formula, case, theory, remark, "q(E_F = E_VBM), 4H-SiC [e]", q at E_F = E_CBM (4H-SiC) [e]
C on Si's site near the interface of nitrided SiO2 on the polar faces of 4H-SiC, "3.2 Å into the 4H-SiC from interface 1, the Si face, (0001), of 4H-SiC against nitrided SiO2, at a site bonded to 4 C", HSE, one site in one model; shallow levels aren't counted, 1, -1